DFT results

Within PBEsol on r2SCAN geometries, the recoil ejection of H from the surface of fluorinated monoclinic HfO2(001), with 7.6 bridging F per nm², then modified (added HF: 0.9 per nm²) (kick along the outward normal to the H atom, which has 1 H-O bond to the surface and lies 0.04 Å below the highest atom, 1.06 nm² cell at 0 K) (remark: not checked against measurements) is found to have an energy cost of removing a neutral hydrogen atom with all atomic positions fixed of 5.57 eV. Within r2SCAN, the recoil ejection of AlO from the surface of initially clean Al(110) with 4.4 O atoms added per nm² (kick along the outward normal to the group AlO as a whole with ligands that it shared with its neighbours, which has 1 Al-Al, 3 Al-O and 1 O-Al bonds to the surface and whose Al lies 0.94 Å below the highest atom, 0.90 nm² cell at 0 K) (remark: this method missed its lab check on differences between elements' cohesive energies) is found to have an unrelaxed removal energy of neutral AlO (all atoms fixed) of 10.36 eV. Within HSE06 on r2SCAN geometries, the recoil ejection of SiHO from the surface of Si0.5Ge0.5(100)-(2×1), with one H on each dimer atom, then modified (added O: 3.3 per nm²) (kick along the outward normal to the group SiHO as a whole with ligands that it shared with its neighbours, which has 1 Si-Ge, 1 Si-O and 1 O-Si bonds to the surface and whose Si lies 1.36 Å below the highest atom, 1.22 nm² cell at 0 K) (remark: not checked against measurements) is found to have an unrelaxed removal energy of neutral SiHO (all atoms fixed) of 9.92 eV. Within RPBE on r2SCAN geometries, the recoil ejection of S from the surface of initially clean Mo(100) with 10.1 S atoms added per nm² (kick along the outward normal to the S atom, which has 4 S-Mo bonds to the surface and is outermost, 0.79 nm² cell at 0 K) (remark: the same calculation in r2SCAN missed its lab check on differences between elements' cohesive energies) is found to have an energy cost of removing a neutral sulfur atom with all atomic positions fixed of 4.89 eV. The recoil ejection of Cu from the surface of initially clean Cu(111) with 1.5 H atoms added per nm² (kick along the outward normal to the Cu atom, which has 9 Cu-Cu and 1 Cu-H bonds to the surface and lies 0.96 Å below the highest atom, 0.66 nm² cell at 0 K) was studied in RPBE on r2SCAN geometries (remark: the same calculation in r2SCAN missed its lab check on differences between elements' cohesive energies), where its energy cost of removing a neutral copper atom with all atomic positions fixed equals 3.64 eV. Within r2SCAN, the recoil ejection of O from the surface of rearranged form of fluorinated wurtzite ZnO(10-10), with F (kick 50° from the outward normal at a random open azimuth to the O atom, which has 3 O-Zn bonds to the surface and lies 1.73 Å below the highest atom, 1.34 nm² cell at 0 K) (remark: not checked against measurements) is found to have an energy cost of removing a neutral oxygen atom with all atomic positions fixed of 6.69 eV. Within PBEsol on r2SCAN geometries, the recoil ejection of InF from the surface of initially bare amorphous InGaZnO4, then modified (O replaced by 2 F: 0.9 per nm²) (kick along the outward normal to the group InF as a whole with ligands that it shared with its neighbours, which has 3 In-O and 1 F-Ga bonds to the surface and whose In lies 1.10 Å below the highest atom, 1.16 nm² cell at 0 K) (remark: not checked against measurements; a learned potential made the glass) is found to have an unrelaxed removal energy of neutral InF (all atoms fixed) of 7.45 eV. The recoil ejection of Cl from the surface of bare buckled-dimer Si(100)-p(2×2) + Cl (8.5 nm⁻²) (kick along the outward normal to the Cl atom, which has 1 Cl-Si bond to the surface and is outermost, 1.18 nm² cell at 0 K) was studied in r2SCAN (remark: this method missed its lab check on differences between elements' cohesive energies), where its energy cost of removing a neutral chlorine atom with all atomic positions fixed equals 4.36 eV. Within r2SCAN, the recoil ejection of MoF from the surface of monolayer MoS2 with F substituting for S at 2.9 per nm² (kick along the outward normal to the group MoF as a whole with ligands that it shared with its neighbours, which has 3 Mo-S, 2 Mo-F and 1 F-Mo bonds to the surface and whose Mo lies 1.51 Å below the highest atom, 1.40 nm² cell at 0 K) (remark: not checked against measurements) is found to have an unrelaxed removal energy of neutral MoF (all atoms fixed) of 8.27 eV. The recoil ejection of Cl from the surface of chlorinated α-Al2O3(0001), with 5.1 terminal Cl and 5.1 bridging OH per nm² (kick along the outward normal to the Cl atom, which has 1 Cl-Al bond to the surface and is outermost, 1.37 nm² cell at 0 K) was studied in r2SCAN+rVV10 on r2SCAN geometries (remark: not checked against measurements), where its energy cost of removing a neutral chlorine atom with all atomic positions fixed equals 5.50 eV. Within HSE06 on r2SCAN geometries, the recoil ejection of Ga(NH2) from the surface of GaN(10-10) with a single NH2 on each outermost Ga and a single H on each outermost N (kick along the outward normal to the group Ga(NH2) as a whole, which has 3 Ga-N bonds to the surface and whose Ga lies 2.47 Å below the highest atom, 0.99 nm² cell at 0 K) (remark: not checked against measurements) is found to have an unrelaxed removal energy of neutral Ga(NH2) (all atoms fixed) of 7.53 eV. Within r2SCAN, the recoil ejection of Cl from the surface of bare buckled-dimer Ge(100)-p(2×2) + Cl (4.7 nm⁻²) (kick along the outward normal to the Cl atom, which has 1 Cl-Ge bond to the surface and is outermost, 1.28 nm² cell at 0 K) (remark: this method missed its lab check on differences between elements' cohesive energies) is found to have an energy cost of removing a neutral chlorine atom with all atomic positions fixed of 3.54 eV.